formula	space group	functional	result
Sr7Ag2Al6F34	C2/m	r2SCAN	average QTAIM charge of Ag 0.78 e; average QTAIM charge of Sr 1.76 e; average QTAIM charge of Al 2.64 e; average QTAIM charge of F -0.87 e
Mg6InGa6	Immm	r2SCAN	average QTAIM charge of Mg 1.39 e; average QTAIM charge of In -0.42 e; average QTAIM charge of Ga -1.28 e
ThH2Br2	R-3m	r2SCAN+rVV10	average QTAIM charge of Th 2.34 e; average QTAIM charge of H -0.57 e; average QTAIM charge of Br -0.60 e
Mg3Ga4Al7	C2/m	r2SCAN	average QTAIM charge of Mg 1.55 e; average QTAIM charge of Ga -2.19 e; average QTAIM charge of Al 0.59 e
Ca5MgSe6	C2/m	r2SCAN+rVV10	average QTAIM charge of Ca 1.49 e; average QTAIM charge of Mg 1.69 e; average QTAIM charge of Se -1.53 e
CaC2-type barium peroxide	-	r2SCAN	average QTAIM charge of Ba 1.61 e; average QTAIM charge of O -0.80 e
Ba2AlBiSb	Pmmn	r2SCAN+rVV10	average QTAIM charge of Ba 1.28 e; average QTAIM charge of Al 0.73 e; average QTAIM charge of Bi -1.47 e; average QTAIM charge of Sb -1.83 e
Ba2MgPuO6	Fm-3m	r2SCAN+U	average QTAIM charge of Ba 1.59 e; average QTAIM charge of Mg 1.76 e; average QTAIM charge of Pu 2.60 e; average QTAIM charge of O -1.26 e
C8H23AgN2O5	P-1	r2SCAN+rVV10	average QTAIM charge of Ag 0.53 e; average QTAIM charge of C 0.30 e; average QTAIM charge of O -1.27 e; average QTAIM charge of N -1.13 e; average QTAIM charge of H 0.25 e
CaCu2AgAl2	Cmmm	r2SCAN	average QTAIM charge of Ca 1.38 e; average QTAIM charge of Cu -1.27 e; average QTAIM charge of Ag -0.93 e; average QTAIM charge of Al 1.04 e
TmCo2Ge2	I4/mmm	r2SCAN	average QTAIM charge of Tm 1.66 e; average QTAIM charge of Co -0.27 e; average QTAIM charge of Ge -0.56 e
V8Cr2Mn	C2/m	r2SCAN	average QTAIM charge of V 0.27 e; average QTAIM charge of Cr -0.51 e; average QTAIM charge of Mn -1.16 e